First-principles data

AgCu5O2 [Cm] by BEEF-vdW (remark: doubtful: the cell and its end members may not have kept one structure) -> energy of mixing ΔE_mix (reference states: Ag3O and Cu3O, both in space group P-31m) 7.712 meV atom⁻¹